First-principles data

crystal & space group & system & theory & remark & result \\
\hline
O3 V1 Zn1 & P-1 & (0 0 1) face, d_slab = 10.0 Å & vdW-DF-C09 & - & electron affinity 4.21 eV \\
Nb1 Sb1 Zr1 & Pnma & (1 0 0) face, d_slab = 14.7 Å & LDA & - & N(E) within ~0.2 eV of EF 0.720 states/eV per atom \\
BaZnAlSi2 & I-4m2 & (100) surface, 4.4 Å film & r2SCAN+SOC & - & electron work function 3.31 eV \\
Mg1 P1 Pd3 & P21/m & (0 1 0) face, d_slab = 5.9 Å & HSE06 & - & N(E) within ~0.2 eV of EF 0.322 states/eV per atom \\
Hf2 N1 Zn1 & - & (11-20) surface slab, ca. 10 Å thick, in the ordered crystal's own setting & HSE06 & - & N(E) within ~0.2 eV of EF 0.360 states/eV per atom \\
Mg2Cd3Se2Te3 & I-4m2 & (100) surface, 4.5 Å film & PET-OMat-S+D3(BJ) (machine-learned potential) & - & surface energy 0.39 J/m² \\
Ge5 Sn1 & P63mc & - & r²SCAN & - & cell length a 4.115 Å; cell parameter along the c axis 20.35 Å \\
Cl2 H1 La1 & Cmcm & - & r²SCAN & - & electron effective mass m* 2.34 m₀ \\
Li2BaSiSTe3 & Cm & - & PBEsol & - & reciprocal of the direction-averaged inverse hole effective mass 0.561 m₀; shear modulus (VRH average) 13.66 GPa; Hill-averaged Young's modulus 35.45 GPa; highest Gamma-point phonon wavenumber of the calculated cell 486.1 cm^-1; Poisson's ratio from the Hill-averaged bulk and shear moduli 0.298; longitudinal acoustic velocity (polycrystalline average) 3.294 km s⁻¹ \\
Ga1 Mg1 Pd2 Sr1 & I-4m2 & (1 0 0) face, d_slab = 4.2 Å & mBEEF & - & electron work function 3.24 eV \\
Al1 Cd1 Cu1 Hg1 S4 & I-4 & - & PBEsol & - & reciprocal of the direction-averaged inverse hole effective mass 0.320 m₀; shear modulus (VRH average) 24.37 GPa; Hill-averaged Young's modulus 65.84 GPa; second-order elastic constant C11 94.38 GPa; second-order elastic constant C12 64.02 GPa; second-order elastic constant C13 63.87 GPa \\
H2 Pd1 Zr2 & I4/mmm & (1 0 0) face, d_slab = 7.9 Å & r2SCAN+D3(BJ)-ATM & - & N(E) within ~0.2 eV of EF 0.753 states/eV per atom \\
N7 Ti2 Zr5 & R-3m & - & SevenNet-0 (machine-learned potential) & - & second-order elastic constant C44 141.9 GPa; Poisson's ratio from the Hill-averaged bulk and shear moduli 0.322 \\
Zr3InB & Pm-3m & C substituting for B, 12.5% C & r2SCAN+SOC & - & N(E) within ~0.4 eV of EF 0.520 states/eV per atom \\
dititanium carbide (Ti2C) & I41/amd & Ru-on-Ti substitution, sublattice concentration 1/16 & optB88-vdW & - & N(E) within ~0.4 eV of EF 0.692 states/eV per atom \\
Co3 Fe1 & R-3m & - & PBEsol & - & cell length a 2.465 Å; cell parameter along the c axis 24.15 Å; D_calc 9.117 g/cm³; mean NN distance 2.452 Å; minimum nearest-neighbour distance 2.447 Å \\
rhodium monoarsenide (RhAs) & - & (100) surface slab, around 11 Å in thickness & SOGGA & - & N(E) within ~0.2 eV of EF 0.610 states/eV per atom \\
Mo2 S8 V1 Zr1 & Imm2 & In-on-Mo substitution, sublattice concentration 1/4 & PBEsol & - & N(E) within ~0.4 eV of EF 0.661 states/eV per atom; total spin moment per cell 0.000 μ_B; largest single-site spin moment (m_max) 0.000 μ_B \\
Be2ZnSe3 & Cc & (010) surface, 16.9 Å film & HSEsol & - & electron affinity 3.12 eV \\
Cl2 Cs2 F2 Pb1 & I4/mmm & - & r2SCAN+SOC & - & theoretical minimum vertical band gap 2.960 eV \\
S1 Te1 Y2 & R3m & I-on-Te substitution, sublattice concentration 1/13 & vdW-DF-cx & doubtful: the average over energy may be far from the value at the Fermi level itself, and can even change the other way & N(E) within ~0.4 eV of EF 0.389 states/eV per atom \\
Bi1 N2 U2 & I4/mmm & (1 0 1) face, d_slab = 7.4 Å & PBEsol & - & mean NN distance 2.343 Å; distance between the top and bottom atomic planes of the slab 5.745 Å; minimum nearest-neighbour distance 2.094 Å \\
Cu1 Ir1 S2 & R-3m & (11-20) face, d_slab = 3.6 Å & optB86b-vdW & - & electron work function 4.92 eV \\
InAl2As3 & P1 & neutral In vacancy (site 2 of 2), 24-atom cell & LDA & - & theoretical largest energy gap near the Fermi level 0.710 eV; theoretical HOMO-LUMO gap 0.000 eV \\